First-principles data

Compound, Space group, Case, Functional, Remark, Result
Ta_3 adsorbed on pristine β-Mo2N(001), -, lowest flat-lying form, GGA-PBEsol, -, "shortest Ta-Ta distance in the cluster 2.63 angstrom; shortest distance to a surface N atom 1.96 angstrom; overall charge state of the cluster from Bader charge analysis 0.86 e; cluster net spin magnetic moment from Hirshfeld analysis 0.0 μB; E_adh (vs. isolated cluster at its as-adsorbed geometry, positive if bound) 12.71 eV"
the reaction RhF* → Rh* + F* on Rh(111) precovered with 9.9 AlF per nm², -, 1.01 nm² cell, r2SCAN+rVV10//rev-vdW-DF2, "this method puts whole depositions too far uphill; the layer rearranges into a higher form than its reference, and a lower one may exist; an adsorbed state may be short-lived; the slab's lower magnetic state isn't used", reaction energy at infinite separation of the adsorbed species 1.13 eV
beta-gallia, C2/m, "Al–O complex (Al_Ga–O_i), charge +1, spin 1/2, on the Ga site with 6 O at a mean 2.00 Å, about C1 symmetry, nucleus: O with 1 O at 1.31 Å and 1 Al at 1.91 Å, part of the defect and with the most spin", r2SCAN on HSE06 geometries, in a test radical the isotropic part was over 25% off the all-electron value, ¹⁷O A_iso -70.7 MHz; ¹⁷O axial hyperfine parameter b with A∥ = a + 2b -88.0 MHz
clean W(110), -, "reaction [C4H10O3P]H* + MoCl5 → [C4H10O3P]MoCl4* + HCl at a full inhibitor layer of butylphosphonic acid (bound by BuPO3H2 → PC4H10O3* + ½ H2; 5.4 per nm²), 1.48 nm² cell, gas at 10 Pa", transition-state theory on r2SCAN+rVV10, "not checked against measurements; each molecule is taken to wait as the bound ion; from a constrained structure, not a true saddle; the adsorbed precursor is ionized, so this holds only at about one per cell; with estimated vibrations", "log10(r_net / s⁻¹) per site at 250 °C, competing reactions neglected -11.6; log10(r_net / s⁻¹) per site at 400 °C, competing reactions neglected -6.5; log10(r_net / s⁻¹) per site at 550 °C, competing reactions neglected -4.2"
reaction Zr(SiH3)Cl3⁺(g) → Zr(SiH3)Cl2(g) + Cl⁺(g), -, -, ωB97M-V//ωB97X-D3(BJ), not checked against measurements, E_diss at 0 K 9.14 eV
vacant O site near the amorphous HfO2/monolayer WS2 interface, -, "6.1 Å into the amorphous HfO2 from interface 1, at a site bonded to 3 Hf", HISS, one site in one model; one charge is only metastable; the same calculation in HSE06 missed its lab check, "E(+1/0) − E_v, 1L-WS2 2.96 eV"
ruthenium metal, -, substitutional Mg (MgRu), r²SCAN, the same calculation in PBEsol missed its lab check, "lowest principal value of the force dipole tensor (positive when it dilates the crystal) 3.6 eV; P_2, elastic dipole tensor eigenvalue with P_1 ≤ P_2 ≤ P_3 (positive for expansion) 3.6 eV; largest principal value of the elastic dipole tensor (positive for lattice expansion) 8.3 eV"
gaseous H2S2, -, name: disulfane, binary-encounter-Bethe (BEB) theory on Hartree-Fock orbitals with an ωB97M-V threshold, not checked against measurements, electron energy E_max at peak ionization cross section 62 eV
gas-phase reaction Ta(OMe)5 + H2O → Ta(OH)(OMe)4 + MeOH, -, -, ωB97M(2)//PBE0-D3(BJ), not checked against measurements; the saddle lies below the separated products; the reactants first form a complex; the barrier from the reactants' complex may be much higher, "enthalpy of activation, ΔH‡, at T = 298 K for a single step, with separated reactants as the zero of enthalpy -20.6 kJ mol⁻¹"
amorphous InGaZnO4 quenched at 270 K/ps, -, "O atom (bonded to 1 In, 1 Ga and 2 Zn at 1.86 to 2.31 Å), defect-free, quenched sample 8", HSE06 on r2SCAN geometries, such values missed their lab check; a learned potential made the glass, NQCC C_Q for ¹⁷O -3.32 MHz
gas-phase negative ion formation via e⁻ + PH2I → PH2⁻ + I, -, -, CCSD(T)//ωB97X-D3(BJ), not checked against measurements, reaction threshold energy from thermochemistry at 0 K 0.84 eV
baddeleyite-type hafnium dioxide, -, "Si–Ta complex (SiHf–TaHf), charge +1, C1 symmetry, local vibrational mode: the highest of 2, mainly a stretch of O-Si", HSE06 at r2SCAN's lattice, "its lab check passed, but had no case like this", harmonic vibrational wavenumber 947 cm^-1
the reaction NH3* + Cl* → NH2* + HCl* on Al/Ni-terminated NiAl(110), -, -, rev-vdW-DF2, -, "breaking N-H bond distance at the TS 1.60 angstrom; H···Cl distance in the TS geometry (bond making) 1.44 angstrom; ν_imag of the transition state (magnitude, slab frozen) 311 cm^-1; net adsorbate charge at the transition state from Bader analysis -0.79 e; change in forward activation energy on including zero-point energy -0.17 eV"
amorphous In-Ga-Zn oxide (In:Ga:Zn = 3:2:1), -, "O atom (bonded to 2 In and 1 Ga; 3.01 Å from the defect) at an O vacancy (charge +2; the missing O was bonded to 2 In, 1 Ga and 1 Zn; nearest metals Zn at 2.5 Å, In at 2.8 Å, Ga at 2.8 Å, In at 3.3 Å and In at 3.5 Å)", HSE06 on r2SCAN geometries, such values missed their lab check; a learned potential made the glass; includes a lasting rearrangement of the glass, NQCC C_Q for ¹⁷O 5.48 MHz
a-HfO2/a-InGaZn4O7 stack, -, Zn atom (bonded to 4 O at 1.93 to 2.13 Å; 6.9 Å into the amorphous InGaZn4O7 from the interface) in a stack, HSE06 ΔSCF, atoms' shifts narrowly missed their lab check; one small model of the interface, ΔE_B(Zn 2p) referenced to the average line position inside the a-InGaZn4O7 layer -0.18 eV
vitreous HfSiO4, -, one He atom, r2SCAN+rVV10, not checked against measurements; a learned potential made the glass, "insertion energy at the most favorable site (from the gas phase, negative when bound, median across 5 cells) -0.05 eV; ZPE-corrected solution energy at the most stable site (relative to the free gas, negative if bound, median of 5 cells) -0.04 eV"
"amorphous multicomponent oxide with In, Ga and Zn cations in a mole ratio of 1:2:1", -, "Ga atom (bonded to 4 O at 1.79 to 1.90 Å), defect-free, quenched sample 4", HSE06 on r2SCAN geometries, such values missed their lab check; a learned potential made the glass, C_Q(⁷¹Ga) -17.7 MHz
a-TiO2 (4.1 OH/nm²), -, "reaction O-H* + MoOCl4 → O-MoOCl3* + HCl, 1.46 nm² cell, gas at 10 Pa", transition-state theory on optB88-vdW//r2SCAN+rVV10, r2SCAN+rVV10 missed its lab check on sticking probabilities; a lower path may exist; one patch of a glass that a learned potential made; with estimated vibrations, "log10(r_net / s⁻¹) per site at 150 °C, competing reactions neglected 4.2; log10(r_net / s⁻¹) per site at 250 °C, competing reactions neglected 4.1; log10(r_net / s⁻¹) per site at 350 °C, competing reactions neglected 3.7; log10(r_net / s⁻¹) per site at 450 °C, competing reactions neglected 3.1"
TiSi, Pnma, "free-standing 0.73 nm thick (010) film, 4 atomic layers", RPBE on rescaled r2SCAN geometries, this method missed its lab check on elements' work functions, work function Φ 3.82 eV
amorphous In-Ga-Zn oxide (In:Ga:Zn = 2:1:1), -, "O atom (bonded to 3 In and 1 Ga; 3.97 Å from the defect) at interstitial H (charge -1; as a hydroxyl; nearest metals Ga at 2.4 Å, Ga at 2.7 Å, In at 2.7 Å, Ga at 2.8 Å and Ga at 3.1 Å)", HSE06 on r2SCAN geometries, "such values missed their lab check; a learned potential made the glass; the structure isn't a minimum in HSE06; it may ionize in a larger cell; metals trap two of the electrons, and in HSE06 such forms are almost never as stable as charge +1", NQCC C_Q for ¹⁷O 0.64 MHz
"Pca2₁ Hf0.5Zr0.5O2 with 6.25% Gd on cation sites, compensated by vacancies on 1.56% of O sites", -, "(001) film at -1% biaxial strain, one quasi-random Hf15Zr15Gd2O63 cell, single domain, axis 1 the long one and 3 along the polarization as counted from fluorite", r²SCAN, not checked against measurements, elastic constant C44 87 GPa; elastic constant C55 83 GPa; elastic constant C66 122 GPa
gas-phase reaction Al(CH3CH(CH2)CH3)I2 → AlHI2 + CH3C(CH2)CH3, -, -, rev-vdW-DF2//PBE0-D3(BJ), the same calculation in ωB97M-V missed its lab check on main-group barriers; the saddle lies below the separated products, ΔH‡ at 298 K for one step 93.5 kJ mol⁻¹
amorphous Ga-Zn oxide (Ga:Zn = 1:5), -, "Ga atom (neighbours O at 1.85, 1.86 and 1.87 Å; nearest metal Zn at 3.05 Å; 1.67 Å from the defect) with the most spin in its sphere at an O vacancy (charge +1; the missing O was bonded to 1 Ga and 2 Zn; nearest metals Ga at 1.7 Å, Zn at 1.9 Å, Zn at 2.0 Å, Ga at 3.1 Å and Zn at 3.2 Å)", r²SCAN, not checked against measurements; a learned potential made the glass; this method's Ga and In couplings were 30 to 70% too small in two measured radicals; the isotropic part lacks core polarization; this form is never the stable one in HSE06, Fermi contact term of the ⁶⁹Ga nucleus 1369 MHz; gallium-69 principal hyperfine value of least magnitude 1307 MHz; principal value of A(⁶⁹Ga) with the second-largest magnitude 1308 MHz; ⁶⁹Ga HFC tensor principal value of greatest magnitude 1491 MHz
chlorine interstitial defect in amorphous In-Ga-Zn oxide of metal composition In:Ga:Zn = 5:1:6, -, "at a site where it rests at charge -1 as a chloride ion, with Cl bonded to Zn at 2.42 Å, Ga at 2.69 Å, Zn at 2.75 Å, In at 2.85 Å, Fermi level at the conduction band minimum, against ½Cl2", HSE, a learned potential made the glass; not checked against measurements; one site in one model, E_f (q = -1) -0.84 eV